Calculated properties

* Fm-3m Au(100) on I4/mmm Ba2ZnN2(001): r²SCAN+rVV10 shortest distance across the interface 3.58 Å, interface dipole Δ 3.48 eV
* TiTe₂(0001)/cubic La₂O₃(110) stack: r²SCAN+rVV10 shortest distance across the interface 3.21 Å, interface dipole Δ 0.821 eV
* Ag(100)/ThOSe(001) stack: r²SCAN+rVV10 shortest distance across the interface 3.01 Å, interface dipole Δ -0.421 eV
* MoSi₂(110)/ZnSiAs₂(110) stack: r²SCAN+rVV10 shortest distance across the interface 2.37 Å, interface dipole Δ -0.570 eV
* Pd(110)/NdRhO₃(100) stack: r²SCAN+rVV10 shortest distance across the interface 1.96 Å, interface dipole Δ 0.410 eV
* Im-3m Na(100) on P4/nmm NdOCl(001): r²SCAN+rVV10 shortest distance across the interface 2.87 Å, interface dipole Δ -0.0254 eV
* FePt(100)/BaSe₃(101) stack: r²SCAN+rVV10 shortest distance across the interface 2.33 Å, interface dipole Δ -0.359 eV
* ZrB₁₂(110)/BiI₃(011̄2) stack: r²SCAN+rVV10 shortest distance across the interface 2.26 Å, interface dipole Δ -0.804 eV
* MgAu(100)/IrF₃(011̄2) stack, coincidence cell 2: r²SCAN+rVV10 shortest distance across the interface 1.97 Å, interface dipole Δ -3.73 eV
* R-3m KPrS2(10-14) on Fd-3m Si(100): r²SCAN+rVV10 shortest distance across the interface 2.21 Å, interface dipole Δ -1.29 eV
* Cu(111)/CuBS₂(103) stack: r²SCAN+rVV10 shortest distance across the interface 2.28 Å, interface dipole Δ 0.485 eV
* PtSb(101̄0)/Ta₂O₅(110) stack: r²SCAN+rVV10 shortest distance across the interface 2.13 Å, interface dipole Δ -0.0979 eV
* VTc(110)/ScTaO₄(010) stack, coincidence cell 3: r²SCAN+rVV10 shortest distance across the interface 1.90 Å, interface dipole Δ 1.15 eV
* FeCo(110)/rhombohedral BaTiO₃(112̄0) stack: r²SCAN+rVV10 shortest distance across the interface 2.06 Å, interface dipole Δ 1.42 eV
* P42/ncm AuI(001) on Fd-3m Si(100): r²SCAN+rVV10 shortest distance across the interface 2.87 Å, interface dipole Δ -0.712 eV
* Ba₂PbO₄(110)/trigonal SiO₂(101̄0) stack: r²SCAN+rVV10 shortest distance across the interface 1.62 Å
* Cu₃TaS₄(110)/Cu₂O(110) stack: r²SCAN+rVV10 shortest distance across the interface 1.91 Å
* HfMo₂(100)/BeS(100) stack: r²SCAN+rVV10 shortest distance across the interface 2.22 Å, interface dipole Δ -0.196 eV
* NiAs(101̄0)/SnO₂(101) stack: r²SCAN+rVV10 shortest distance across the interface 1.89 Å, interface dipole Δ -0.892 eV
* Cu₃Sn(001)/SrBi₂Ta₂O₉(110) stack: r²SCAN+rVV10 shortest distance across the interface 1.93 Å, interface dipole Δ 0.354 eV
* Nb₅Te₄(100)/Y₂Ti₂O₇(110) stack: r²SCAN+rVV10 shortest distance across the interface 2.14 Å, interface dipole Δ 0.996 eV
* hexagonal C(0001)/cubic ZrO₂(111) stack: r²SCAN+rVV10 shortest distance across the interface 3.07 Å, interface dipole Δ -0.254 eV
* Zr(0001)/c-BN(111)B stack, coincidence cell 2: r²SCAN+rVV10 shortest distance across the interface 2.24 Å, interface dipole Δ -0.00167 eV
* Pm-3m VRh3(100) on Cmcm Sr2Ta2O7(010): r²SCAN+rVV10 shortest distance across the interface 1.93 Å, interface dipole Δ 1.75 eV